1. AlInZn<sub>3</sub>O<sub>6</sub> (R3m): DFT (r2SCAN) κ<sub>L</sub> along the highest-κ direction at 300 K (r2SCAN, BTE) 30.55 W/m-K
2. Ti<sub>5</sub>GaFe<sub>6</sub>O<sub>18</sub> (P1): r2SCAN+U incompressibility 189 GPa
3. Tb<sub>2</sub>SeS<sub>2</sub> (Pnma): DFT (r2SCAN) E<sub>f</sub> -2.35 eV per atom
4. tetradymite Bi<sub>2</sub>Te<sub>2</sub>S: Boltzmann equation in r2SCAN+rVV10 wave-like tunneling fraction of the lattice thermal conductivity at 300 K from the Boltzmann transport equation with r2SCAN 5.23 %, κ<sub>ph</sub> anisotropy ratio (max/min, 300 K, r2SCAN-BTE) 3.48, lowest principal lattice thermal conductivity at 300 K from the phonon Boltzmann equation with r2SCAN force constants 0.78 W/m-K, r2SCAN Boltzmann-equation mean phonon linewidth relative to frequency at 300 K 2.85 %, orientation-averaged phonon thermal conductivity at 300 K from r²SCAN Boltzmann transport calculations 2.08 W/m-K